Calculated properties

crystal	symmetry	theory	remark	result
Ba3LaC4	I4/mmm	DFT-PBEsol	-	frequency of the lowest Γ-point optical mode (negative values denote imaginary frequencies) -103.5 cm⁻¹
TaNbMo2P4	Pmm2	DFT-PBEsol	-	electrical resistivity at 300 K 15 μΩ cm
MoZnInF6	P312	DFT-HSE06	without LO-TO splitting	top zone-centre optical mode 500 cm⁻¹
YZrLi2	Fm-3m	DFT-r2SCAN	doubtful: two programs disagree under PBEsol	electrical resistivity at 300 K 58 μΩ cm
LaYO4	P1	DFT-PBEsol	-	low-frequency dielectric constant 15
Cu4Zn2Si2Se5S3	P1	PET-OMAD-S (machine-learned potential)	-	formation energy per atom -0.5 eV per atom
titanium tritelluride	P4/mmm	DFT (LDA)	doubtful	Fermi-surface average of v_F 3.915 10⁵ m/s
Ga2Al3P3N2	R3m	DFT-HSE06	doubtful: the gap is so narrow that the bands may be inverted	hole effective mass (harmonic mean over directions) 0.308 mₑ